DFT results

Q: What does PBEsol+DMFT give for Ni2Se3 [R-3c]?
A: The largest lasting moment of a d shell in the paramagnet is 0.120 μB and the largest instantaneous moment of a d shell is 1.084 μB.

Q: What does vdW-DF-C09 give for IrW3O8 [Immm] (remark: doubtful: it includes the strain energy of another functional's geometry)?
A: The energy of formation is -1.84 eV/atom.

Task: estimate the PBEsol result for Er2O2Se (erbium oxyselenide) [P-3m1].
Answer: density of states within about 0.2 eV of the Fermi level 2.712 states/eV per atom, spin polarisation near the Fermi level -95.72 % and largest spin moment on one atom 2.775 μB

Task: estimate the evGW0@PBEsol result for Cu3PS4 (copper thiophosphate) [I-42m].
Answer: calculated widest gap near the Fermi level 1.797 eV and calculated gap between filled and empty levels 1.797 eV

Q: What does r2SCAN+rVV10 give for substitutional Au on the Mg site in rocksaline MgMoN2 (1 in every 8 substituted) (remark: doubtful: it includes the strain energy of another functional's geometry)?
A: The substitution energy is 7.35 eV.

Q: What does r2SCAN give for a neutral Re-on-Mo antisite in Mo2VReTe8 [Imm2] (24-atom cell) (remark: doubtful)?
A: The net spin moment of the cell is 0.250 μB and the largest spin moment on one atom is 1.106 μB.

Task: estimate the r2SCAN+SOC result for a neutral Ga-on-N antisite (next to 1 Ga) in Ca2GaInN2 [P4mm] (pure-element reservoirs, 24-atom supercell) (remark: doubtful: it includes the strain energy of another functional's geometry).
Answer: defect formation energy 4.34 eV

Q: What does PBEsol+DMFT give for substitutional Si on the Al site in AlFe2Zn [P4/mmm] (1 in every 8 substituted)?
A: The largest lasting moment of a d shell in the paramagnet is 1.646 μB and the largest instantaneous moment of a d shell is 2.179 μB.

In the lab, ZnS (sphalerite, F-43m) shows a band gap of 3.8 eV (p-type).
Q: What does PBEsol give for substitutional Sn on the S site (site 8 of 8) in ZnS (zinc sulfide) [P3m1] (doped with 4.17% tin)?
A: The calculated widest gap near the Fermi level is 0.689 eV.

Task: estimate the N12-SX result for a two-dimensional crystal of BrClZr [R3m] (layer count 2).
Answer: calculated smallest direct gap 1.731 eV

Task: estimate the PET-OMat-S (machine-learned potential) result for GeMn2Rh3 [Cmmm].
Answer: bulk modulus 167 GPa

Q: What does PBEsol give for a neutral N interstitial in Nb2V2CN3 [P3m1] (32-atom cell, from the pure elements)?
A: The defect formation energy is 3.58 eV.

Q: What does PBEsol give for Al4CoNi2Pt [P4mm]?
A: The transverse speed of sound in a polycrystal is 2.862 km/s and the elastic Debye temperature is 414.8 K.

Task: estimate the r2SCAN+SOC result for the (100) surface of BaCuGe3 [I4mm] (9.0-Å-thick slab).
Answer: surface energy 0.65 J/m2

Q: What does AK13 give for SrV2O6 (strontium metavanadate) [C2/m]?
A: The hole mass (harmonic mean over directions) is 2.009 m_e.

Q: What does HSE06 give for a two-dimensional crystal of NiRe2O8 (nickel perrhenate) [P-3m1] (layer count 2)?
A: The net moment is 0.18 μB/atom.